As measured, Si3N4 (P63/m) has a Young's modulus of 314 GPa (ceramic, hot-pressed, 97% Si3N4 with additives). As measured, Si3N4 (phase not stated) has a shear modulus of 123 GPa.
Task: estimate the r2SCAN meta-GGA result for orthorhombic Si3N4 in No. 74.
Answer: shear modulus of elasticity 251 GPa and Young's modulus 593 GPa

Task: estimate the DFT (PBEsol) result for Ti2AuIn in I4/mmm.
Answer: shear modulus of elasticity 46 GPa and Young's modulus 123 GPa

Task: estimate the r2SCAN+U result for FeInO3 in R3m.
Answer: shear modulus of elasticity 72 GPa and Young's modulus 191 GPa

Q: What does r2SCAN meta-GGA give for cubic Zn4Ge5As6Te in No. 216?
A: The shear modulus of elasticity is 40 GPa and the Young's modulus is 101 GPa.

Task: estimate the r2SCAN meta-GGA result for full-Heusler Co2ScGe.
Answer: shear modulus of elasticity 88 GPa and Young's modulus 220 GPa

Q: What does r2SCAN meta-GGA give for tetragonal BiIn2Sr in No. 123?
A: The shear modulus of elasticity is 16 GPa and the Young's modulus is 42 GPa.

Q: What does r2SCAN meta-GGA give for hexagonal Nb2OsK3O9 in No. 194?
A: The shear modulus of elasticity is 94 GPa and the Young's modulus is 230 GPa.

Task: estimate the r2SCAN meta-GGA result for tetragonal Ga2ZnS4 in No. 122.
Answer: shear modulus of elasticity 28 GPa and Young's modulus 72 GPa

Q: What does r2SCAN meta-GGA give for monoclinic Ga7CuRu2Fe2 in No. 5?
A: The shear modulus of elasticity is 38 GPa and the Young's modulus is 105 GPa.

Task: estimate the r2SCAN+U result for CaNiO2 in R-3m.
Answer: shear modulus of elasticity 88 GPa and Young's modulus 223 GPa

Q: What does r2SCAN+rVV10 give for FeOCl-type ZrNBr?
A: The shear modulus of elasticity is 30 GPa and the Young's modulus is 73 GPa.

Q: What does r2SCAN meta-GGA give for hexagonal Ir2Os3V9B22 in No. 187?
A: The shear modulus of elasticity is 216 GPa and the Young's modulus is 523 GPa.

Task: estimate the r2SCAN+rVV10 result for rhombohedral GaAg2IO6 in No. 148.
Answer: shear modulus of elasticity 60 GPa and Young's modulus 161 GPa

Task: estimate the r2SCAN+rVV10 result for tetragonal MnLaAsTe in No. 119.
Answer: shear modulus of elasticity 30 GPa and Young's modulus 77 GPa

Q: What does r2SCAN+rVV10 give for Cs8AuTl3In5Ga3 in P63?
A: The shear modulus of elasticity is 8 GPa and the Young's modulus is 21 GPa.

Task: estimate the r2SCAN meta-GGA result for tetragonal NiCo2Ti11C11 in No. 123.
Answer: shear modulus of elasticity 163 GPa and Young's modulus 399 GPa